tetragonal ordered AlP$_{0.75}$As$_{0.25}$ in No. 115 by rSCAN → formation energy from the elements -0.74 eV atom⁻¹
tetragonal ordered YTiSi$_{0.75}$Ge$_{0.25}$ in No. 107 by MACE-MPA-0 (machine-learned potential) → G$_{H}$ 53.68 GPa, E$_{VRH}$ 132.8 GPa, highest zone-center phonon frequency of the computed cell 284.0 cm⁻¹, formation energy referenced to the P4/nmm phases of YTiGe and YTiSi 0.361 meV atom⁻¹, Poisson's ratio (Hill) 0.237, speed of sound (longitudinal, polycrystalline) 5.715 km/s
Co2AgAl3 in P4/mmm by r2SCAN → room-temperature resistivity 13.6 uOhm cm
orthorhombic ScSbO$_{4}$ in No. 65, uniaxially strained by +0.8% along [010] by RS-DDH → calculated lowest direct band-gap energy E$_{dir}$ 3.881 eV
cubic ordered V$_{3}$Sn$_{0.5}$Ge$_{0.5}$ in No. 200 by r2SCAN → electronic DOS in a window of about ±0.4 eV centered on the Fermi energy 1.249 states/eV per atom, highest zone-center phonon frequency of the computed cell 277.9 cm⁻¹, formation energy referenced to the Pm-3n phases of V$_{3}$Sn and V$_{3}$Ge 20.76 meV atom⁻¹
rhombohedral Sb in R-3m, +1.12% shear strain between [1-100] and [0001] by TASK → electronic DOS in a window of about ±0.2 eV centered on the Fermi energy 0.033 states/eV per atom
TaGe in I41md by r²SCAN+SOC (remark: doubtful: it includes the strain energy of another functional's geometry) → formation energy from the elements -0.03 eV atom⁻¹
Ti2ZnGa3 in R-3m by PBEsol → formation energy from the elements -0.36 eV atom⁻¹
orthorhombic Zr$_{2}$AgGa in No. 25 by LDA → electronic DOS in a window of about ±0.2 eV centered on the Fermi energy 0.702 states/eV per atom, ⟨v$_{F}$⟩ 2.964 10⁵ m/s
trigonal PdAuIn$_{2}$ in No. 164 by PBEsol (remark: without LO-TO splitting) → highest Γ-point phonon frequency 196 cm⁻¹
orthorhombic Sn$_{2}$F$_{3}$I in No. 63 by HSE06 → calculated E$_{g}$ 3.25 eV
beta-cristobalite SiO$_{2}$ in No. 122, shear strain of +4.5% between the [110] and [001] directions by evGW0@r²SCAN → calculated E$_{g}$ 9.37 eV; vs measured: unstrained SiO2 (phase not stated): band gap 9.0 eV (indirect)